A Sr_Sb center in BiSbTe3 [P2/m, no. 10] (an ordered alloy) was studied in hybrid DFT (HSE06), where its distance from the Sr atom to its nearest neighbour, Te (charge -1) equals 3.25 Å and its displacement of the Sr atom from the lattice site (charge -1) equals 0.03 Å.